{"compound": "silver indium molybdate", "space_group": "I-4", "system": "external pressure of 5 GPa", "method": "GGA-PBE", "ΔV/V_0 [%]": -4.917}
{"compound": "ordered In1.5Al0.5O3", "space_group": "R3", "system": "ε_[0001] = -1.6%, uniaxial", "method": "GGA-PBE", "energy difference ΔE with respect to the unstrained lattice [meV atom⁻¹]": 1.886, "uniaxial tensile stress (negative in compression) [GPa]": -2.989}